First-principles data

When La<sub>2</sub>HfPt<sub>4</sub>Ge<sub>3</sub> in P-4m2 is calculated with r²SCAN, the L* value is 71, the a* coordinate in CIELAB color space is 3, the b* (CIELAB color) is -1 and the metric chroma C*<sub>ab</sub> is 3.
When SrMn3Ge2 in P63/mmc is calculated with r²SCAN, the L* value is 70, the a* coordinate in CIELAB color space is -5, the b* (CIELAB color) is 4 and the metric chroma C*<sub>ab</sub> is 7.
When Mn<sub>2</sub>CoB<sub>2</sub> in P4/mbm is calculated with r²SCAN, the L* value is 77, the a* coordinate in CIELAB color space is 0.00, the b* (CIELAB color) is 2 and the metric chroma C*<sub>ab</sub> is 2.
When NiRu<sub>3</sub>P<sub>4</sub> in Pm is calculated with r²SCAN, the L* value is 74, the a* coordinate in CIELAB color space is 1, the b* (CIELAB color) is 1 and the metric chroma C*<sub>ab</sub> is 2.
When Rh<sub>4</sub>PtGa in Cmmm is calculated with r²SCAN, the L* value is 88, the a* coordinate in CIELAB color space is 0.00, the b* (CIELAB color) is 4 and the metric chroma C*<sub>ab</sub> is 4.
We ran r²SCAN on CaRh4In in F-43m and found that its L* value is 86, its a* coordinate in CIELAB color space is 1, its b* (CIELAB color) is 2 and its metric chroma C*<sub>ab</sub> is 3.
We ran r²SCAN on Sc<sub>4</sub>PdInGa<sub>2</sub> in R-3m and found that its L* value is 74, its a* coordinate in CIELAB color space is 0.00, its b* (CIELAB color) is 1 and its metric chroma C*<sub>ab</sub> is 1.
When In<sub>2</sub>TeCl in Pmmn is calculated with r2SCAN+rVV10, the L* value is 68, the a* coordinate in CIELAB color space is -1, the b* (CIELAB color) is 3 and the metric chroma C*<sub>ab</sub> is 4.
When Sc5AuZn4 in P4/mmm is calculated with r²SCAN, the L* value is 74, the a* coordinate in CIELAB color space is 1, the b* (CIELAB color) is 4 and the metric chroma C*<sub>ab</sub> is 4.
When BaPtZnGe<sub>2</sub> in I-4m2 is calculated with r²SCAN, the L* value is 78, the a* coordinate in CIELAB color space is -2, the b* (CIELAB color) is 2 and the metric chroma C*<sub>ab</sub> is 3.
We ran r²SCAN on In15Sn4Bi in P4/mmm and found that its L* value is 94, its a* coordinate in CIELAB color space is 0.00, its b* (CIELAB color) is 0.00 and its metric chroma C*<sub>ab</sub> is 1.
When La<sub>5</sub>NiGe<sub>3</sub> in P6<sub>3</sub>/mcm is calculated with r²SCAN, the L* value is 76, the a* coordinate in CIELAB color space is -2, the b* (CIELAB color) is 0.00 and the metric chroma C*<sub>ab</sub> is 2.
When Pd<sub>6</sub>Ag<sub>2</sub>Sn in C2/m is calculated with r²SCAN, the L* value is 82, the a* coordinate in CIELAB color space is 0.00, the b* (CIELAB color) is 6 and the metric chroma C*<sub>ab</sub> is 6.
When Hf<sub>2</sub>Ni<sub>12</sub>P<sub>7</sub> in P-6 is calculated with r²SCAN, the L* value is 73, the a* coordinate in CIELAB color space is 0.00, the b* (CIELAB color) is 5 and the metric chroma C*<sub>ab</sub> is 5.
We ran r²SCAN on Ta3Si in I-4 and found that its L* value is 78, its a* coordinate in CIELAB color space is 1, its b* (CIELAB color) is 2 and its metric chroma C*<sub>ab</sub> is 2.
We ran r²SCAN on Ti<sub>2</sub>NiPt in Pmmn and found that its L* value is 77, its a* coordinate in CIELAB color space is 3, its b* (CIELAB color) is 0.00 and its metric chroma C*<sub>ab</sub> is 3.
When Mg<sub>5</sub>TaIr<sub>6</sub> in Immm is calculated with r²SCAN, the L* value is 78, the a* coordinate in CIELAB color space is -1, the b* (CIELAB color) is 5 and the metric chroma C*<sub>ab</sub> is 6.
We ran r²SCAN on CuAgZnAl in P4mm and found that its L* value is 85, its a* coordinate in CIELAB color space is 0.00, its b* (CIELAB color) is -2 and its metric chroma C*<sub>ab</sub> is 2.
We ran r2SCAN+rVV10 on Sr<sub>2</sub>CaPt in Cmcm and found that its L* value is 81, its a* coordinate in CIELAB color space is -5, its b* (CIELAB color) is 19 and its metric chroma C*<sub>ab</sub> is 19.
When Mg7Zn5 in C2/m is calculated with r²SCAN, the L* value is 94, the a* coordinate in CIELAB color space is 0.00, the b* (CIELAB color) is 0.00 and the metric chroma C*<sub>ab</sub> is 0.00.
When SmCoSi<sub>2</sub> in Cmcm is calculated with r²SCAN, the L* value is 70, the a* coordinate in CIELAB color space is 0.00, the b* (CIELAB color) is 1 and the metric chroma C*<sub>ab</sub> is 1.
When Sc<sub>3</sub>Hf in Imm2 is calculated with r²SCAN, the L* value is 79, the a* coordinate in CIELAB color space is 0.00, the b* (CIELAB color) is -3 and the metric chroma C*<sub>ab</sub> is 3.
When Sc5Ru4Rh in P4/mmm is calculated with r²SCAN, the L* value is 69, the a* coordinate in CIELAB color space is -6, the b* (CIELAB color) is 1 and the metric chroma C*<sub>ab</sub> is 6.
When NiRhPt in I4mm is calculated with r²SCAN, the L* value is 88, the a* coordinate in CIELAB color space is -1, the b* (CIELAB color) is 3 and the metric chroma C*<sub>ab</sub> is 3.